Calculated properties

AlB3N4 (Amm2)
functional: PBEsol
volume: 7 Å³/atom